crystal; symmetry; method; quadrupole coupling size (In) [MHz]; highest NQR line (In) [MHz]
La4MgIn2; R-3m, #166; DFT-r2SCAN; 24.7; 4.12